DFT results

| Formula | Space group | Case | Theory | Remark | Spin population summed over all In atoms [electrons] | Spin population summed over all Mg atoms [electrons] | Spin population summed over all O atoms [electrons] | Spin population summed over all Si atoms [electrons] |
|---|---|---|---|---|---|---|---|---|
| bixbyite In2O3 | Ia-3 | Mg on In's site next to Si on In's site, charge +1, spin 1/2, on the In site with 6 O at a mean 2.18 Å and the In site with 6 O at a mean 2.19 Å, about C1 symmetry | PBEsol on HSE06 geometries | a lower, rearranged state exists | -0.01 | 0.00 | 1.02 | 0.00 |